Calculated properties

At the PBE+D3(BJ) level, BiSb3STe2Se3 (Cm) shows a cell parameter a of 14.53 angstrom, a unit-cell parameter b of 4.049 angstrom, a c of 9.715 angstrom, a density of 6.406 g/cc, a mean nearest-neighbour distance of 2.714 angstrom and a β angle of the conventional unit cell of 94.81 °.
At the PBE+D3(BJ) level, AlBNP (P$\bar{6}$m2, #187) (+1% uniaxial strain along [11-20]) shows a cell parameter a of 3.157 angstrom, a c of 6.521 angstrom, a density of 2.425 g/cc, a mean nearest-neighbour distance of 1.825 angstrom, a minimum first-shell distance around B of 1.823 angstrom and a longest B–neighbour distance in the first coordination sphere of 1.832 angstrom.
According to rev-vdW-DF2, F$_2$MoP$_2$Pt (P3m1, #156) (at 1.5 GPa) has a cell parameter a of 3.209 angstrom, a c of 10.64 angstrom, a density of 6.842 g/cc, a mean nearest-neighbour distance of 2.320 angstrom and a mean bond length between the Mo site and its 6 nearest neighbours of 2.343 angstrom.
According to GGA-PBE, SnSi3 (P3m1) (-1.6% biaxial strain in the (0001) plane) has a cell parameter a of 3.990 angstrom, a c of 6.769 angstrom, a density of 3.611 g/cc, a mean nearest-neighbour distance of 2.421 angstrom, a minimum first-shell distance around Si of 2.368 angstrom and a longest Si–neighbour distance in the first coordination sphere of 2.621 angstrom.
At the GGA-PBEsol level, HfMoO$_5$ (Pmn2$_1$, #31) (at 2 GPa) shows a cell parameter a of 3.811 angstrom, a unit-cell parameter b of 3.905 angstrom, a c of 13.07 angstrom, a density of 6.051 g/cc, a mean nearest-neighbour distance of 1.874 angstrom and a minimum first-shell distance around O of 1.728 angstrom.
At the GGA-PBEsol level, hcp platinum (P6$_3$/mmc, #194) shows a cell parameter a of 2.726 angstrom, a c of 4.691 angstrom, a density of 21.46 g/cc and a mean nearest-neighbour distance of 2.726 angstrom. When Pt (cubic, Fm-3m) is measured, the density is 21.4 g/cm³.
According to GGA-PBE, ordered Sn$_{0.25}$Ge$_{0.125}$Si$_{0.625}$ (Pm, #6) has a cell parameter a of 5.821 angstrom, a unit-cell parameter b of 4.090 angstrom, a c of 8.178 angstrom, a density of 3.842 g/cc, a mean nearest-neighbour distance of 2.427 angstrom and a β angle of the conventional unit cell of 90.06 °.
At the GGA-PBE level, CMo$_4$N$_5$Ta$_2$ (P3m1, #156) (+1% biaxial strain in the (0001) plane) shows a cell parameter a of 2.926 angstrom, a c of 17.18 angstrom, a density of 10.79 g/cc, a mean nearest-neighbour distance of 2.200 angstrom, a minimum first-shell distance around Ta of 2.217 angstrom and a longest Ta–neighbour distance in the first coordination sphere of 2.246 angstrom.